First-principles data

At the TASK level, carbon on the silicon site near the interface of SiO2 with the polar faces of 4H-SiC (model 3) (1.7 Å deep in a-SiO2 on Si-face 4H-SiC (0001), interface 1, 4 O neighbours) (remark: one site in one model; shallow levels aren't counted) shows a lowest-formation-energy charge state with the Fermi level at the valence band edge of 4H-SiC of 0.00 e and a defect charge state with the Fermi level at the conduction band edge of 4H-SiC of -2 e.